Simulation summary

[DFT (PBE)] HfZr₃O₈ (I4̄2m, #121), +1.5% uniaxial deformation along [001], cell otherwise fixed: average nearest-neighbor distance = 2.067 Å, shortest Hf nearest-neighbour distance = 2.057 Å, longest center-to-vertex distance in the Hf coordination polyhedron = 2.057 Å
[PBE0@PBE] SrZrO₃ (P4/mbm, #127): calculated minimum direct band gap = 6.078 eV
[rSCAN] GaSe, nanosheet: valence band maximum below the vacuum level = 6.11 eV
[BLYP] MgZnSc₄O₈ (F4̄3m, #216) (remark: doubtful: it includes the strain energy of another functional's geometry): ΔHf = -3.42 eV/atom
[DFT (LDA)] Na₆CdBr₈ (Fm3̄m, #225), in the unit cell of Na₆CdCl₈: me* = 0.35 m0
[RPBE] W₄Se₅Te₃ (P3m1, #156), [11̄00] axis strained uniaxially by -0.5% (remark: doubtful): me* = 0.45 m0
[DFT (PBEsol)] PtAgCu2 (P2): volume = 13.7 Å³ per atom
[DFT (PBEsol)] L12 PtPd3 (Pm-3m): volume = 14.6 Å³ per atom
[PET-OMAD-S+D3(BJ) (machine-learned potential)] ZnCdSSe (Pm, #6), [010] axis strained uniaxially by -1%: energy relative to the unstrained structure = 0.452 meV per atom, σ_uniaxial (tensile > 0) = -0.631 GPa
[r2SCAN+rVV10] InGa₃TeSe₃ (P3m1, #156), (0001) in-plane biaxial strain of -1.5%: volume = 26.6 Å³ per atom
[DFT (PBE)] CsAg₃O₂ (P3̄m1, #164), (0001)-plane biaxial strain: +1.6%, cell clamped out of plane: calculated band gap = 1.37 eV
[rev-vdW-DF2] Pt3S2Se4 (C2/m), -2.4% uniaxial strain along [010], other dimensions held: average nearest-neighbor distance = 2.454 Å, shortest S nearest-neighbour distance = 2.406 Å, longest center-to-vertex distance in the S coordination polyhedron = 2.409 Å